DFT results

With RPBE ΔSCF on r²SCAN+rVV10 geometries, we obtain for a surface Ta atom (bonded to 10 Ta, and to O of the adsorbate; 0.1 Å above the adsorbate-free surface's top heavy atom; one of 4 alike) beside reacted O2 (split into 2 × O (on Ta)) on clean (110) surface of tantalum (adsorbed at a surface density of 0.81 × 10¹⁴ per cm²) (remark: other products may be lower) a core-level Ta 4f7/2 binding energy (from the Fermi level, calibrated to one measured line) of 22.27 eV and a core-level Ta 4f7/2 binding-energy shift (relative to the substrate's own line) of 0.71 eV.

With RPBE ΔSCF on r²SCAN+rVV10 geometries, we obtain for a surface Ta atom (bonded to H and 3 N; level with the adsorbate-free surface's top heavy atom; one of 2 alike) beside reacted SiMe3(NMe2) (split into C4H12NSi (on Ta), CH2 (on Ta) and H (on Ta)) on bare θ-TaN(0001), ending in Ta (adsorbed at a surface density of 1.12 × 10¹⁴ per cm²) (remark: its lab check passed, but had no case like this; the surface is metastable, as it has a lower form; its calibration, in a metal, may not carry over; other products may be lower) a core-level Ta 4f7/2 binding energy (from the Fermi level, calibrated to one measured line) of 22.57 eV.